## HfVS4 in P-3m1
MS-B86bl results
remark: doubtful: it includes the strain energy of another functional's geometry
E_f: -1.09 eV per atom

## Al₂GaTe₃ in C2/m
PET-OMAD-S+D3(BJ) (machine-learned potential) results
E_f: -0.25 eV per atom